[r²SCAN] orthorhombic ordered CdSe0.75Te0.25 in Cmmm: mass per unit volume = 6.960 g cm⁻³, average nearest-neighbor distance ⟨dNN⟩ = 2.861 Å, lattice constant a = 8.207 Å, b-axis lattice constant = 11.55 Å, c-axis length = 4.099 Å, mean bond length between the Cd site and its 6 nearest neighbours = 2.896 Å
[HSE06] orthorhombic ordered NbMo0.5W0.5 in Ama2: formation enthalpy = 0.07 eV atom⁻¹
[PBEsol] Ag3NbSeTe3 in R3m: elastic constant C13 = 18.45 GPa, elastic constant C33 = 40.04 GPa, elastic constant C44 = 15.48 GPa, polycrystalline Poisson's ratio ν (Hill average) = 0.284, longitudinal sound velocity vl (polycrystalline) = 2.611 km/s, polycrystalline transverse sound velocity = 1.433 km/s
[HISS] B33 HfPt in Cmcm: density of states N(E) averaged over approximately EF ± 0.2 eV = 0.398 states/eV per atom, average electron speed at the Fermi level = 4.933 10⁵ m/s
[LDA] SiGe in P-6m2: energy difference ΔE with respect to the zincblende phase = 9.49 meV atom⁻¹
[PBEsol] tetragonal ZrMoGe2Sb2 in P4mm: polycrystalline Poisson's ratio ν (Hill average) = 0.235, longitudinal sound velocity vl (polycrystalline) = 5.302 km/s, polycrystalline transverse sound velocity = 3.122 km/s, Debye temperature ΘD from the average sound velocity = 385.7 K
[PBEsol] tetragonal BeHg3S4 in I-42m, biaxially strained by +1% in the (001) plane: E_strain = 0.884 meV atom⁻¹, mean in-plane normal stress in the tension-positive convention = 0.644 GPa
[r²SCAN] rhombohedral Ag2SrSnCl6 in R3: static εr = 13.0
[PBEsol] Li3InAl2Te6 in I-4: average electron effective mass = 0.61 m_0
[HISS] cubic Cr7Ge in Pm-3, biaxially strained by -0.5% in the (001) plane: volume = 11.2 Å³/atom
[HISS] tetragonal Cs2PbBr2At2 in I4/mmm, under an applied pressure of 1.5 GPa: calculated bandgap = 2.62 eV
[PET-MAD-S 1.6 (machine-learned potential)] Ca4AsS2Cl in I4/mmm: formation enthalpy = -2.20 eV atom⁻¹
[r²SCAN] monoclinic Lu7InO12 in Pm, in the Sc7InO12 lattice: average nearest-neighbor distance ⟨dNN⟩ = 2.144 Å, mean first-shell distance at the Lu site = 2.229 Å
[LDA] tetragonal Ba2IrH5 in I4mm (remark: doubtful: it includes the strain energy of another functional's geometry): formation enthalpy = -0.67 eV atom⁻¹
[SCAN+rVV10] tetragonal Y2CoZnC in P4/mmm: formation enthalpy = -0.42 eV atom⁻¹
[PET-OMat-S (machine-learned potential)] rhombohedral AgSiAs in R3m: volume = 23.8 Å³/atom
[SevenNet-0 (machine-learned potential)] Sr2IrGe in R3m (remark: without LO-TO splitting): highest optical phonon frequency at Γ = 212 cm⁻¹
[PET-OMat-S (machine-learned potential)] rhombohedral KYSSe in R3m: incompressibility = 40 GPa
[HSE06] orthorhombic Li2Al in Cmcm: density of states N(E) averaged over approximately EF ± 0.2 eV = 0.213 states/eV per atom
[HSE06] tetragonal ScPdCuGe2 in I-4m2, biaxially strained by -3.6% in the (001) plane: density of states N(E) averaged over approximately EF ± 0.2 eV = 0.303 states/eV per atom, E_strain = 20.31 meV atom⁻¹, mean in-plane normal stress in the tension-positive convention = -6.094 GPa
[PBEsol] trigonal ordered HgSe0.375Te0.625 in P3m1: softest optical mode frequency at q = 0 (negative if unstable) = 11.97 cm⁻¹, orientation-averaged phonon thermal conductivity at 300 K = 0.764 W/m·K, in-plane (⊥ c) lattice thermal conductivity at 300 K = 0.681 W/m·K, κL,c(300 K) = 0.930 W/m·K, Tr(κL)/3 at 300 K with zero isotopic mass variance = 0.765 W/m·K
[HSE06] monoclinic ordered Mg0.25Cd0.25Zn0.5Se0.5S0.5 in C2, biaxially strained by -1.5% in the (001) plane (remark: without LO-TO splitting): highest optical phonon frequency at Γ = 361 cm⁻¹
[r2SCAN+rVV10] hexagonal GaSe in P63/mmc, starting prototype: NiAs: density of states N(E) averaged over approximately EF ± 0.2 eV = 0.275 states/eV per atom, average electron speed at the Fermi level = 8.458 10⁵ m/s
[OFR2] cubic ordered Ti3Al0.5In0.5N in Fm-3m: volume = 14.1 Å³/atom
[MEAM (force field)] CaMg7 in P-6m2: ΔH_mix from the P63/mmc end members Mg and Ca = -22.98 meV atom⁻¹
[PET-OMAD-S+D3(BJ) (machine-learned potential)] Li2MgTiSe4 in P2/m: volume = 17.8 Å³/atom
[PBEsol] tetragonal Lu6Pb3O2 in I4/mmm, in the La6Pb3O2 lattice (remark: doubtful: a control may not isolate what it is meant to, or may not be quite as described): density of states N(E) averaged over approximately EF ± 0.4 eV = 0.566 states/eV per atom
[B1WC] orthorhombic ordered Zr0.5Ti0.5SiO4 in Immm: calculated direct band gap = 2.704 eV
[MGGAC] Mg2VO3 in Immm (remark: doubtful): harmonic mean of the directional hole effective masses = 3.524 m_0
[TM] monoclinic ordered NiTe0.25S0.75 in Pm: density of states N(E) averaged over approximately EF ± 0.2 eV = 0.731 states/eV per atom
[HISS+SOC] RbK4CuO2S in P4/mmm: softest optical mode frequency at q = 0 (negative if unstable) = 53.89 cm⁻¹
[HSE06] monoclinic HfMoTi2Si4 in Pm: formation enthalpy = -0.66 eV atom⁻¹